| formula | space group | method | remark | energy relative to the P2/c ordering [meV/atom] |
|---|---|---|---|---|
| Hf2N2O | P2 | LDA | doubtful: it includes the strain energy of another functional's geometry | 2.290 |